Calculated properties

compound, space group, theory, remark, ΔH_mix relative to CdSn2ZnO4 (Pm) and CdGe2ZnO4 (Pm) [meV atom⁻¹]
monoclinic CdSnGeZnO4, Pm, r2SCAN, doubtful: the cell and its end members may not have kept one structure, 35.26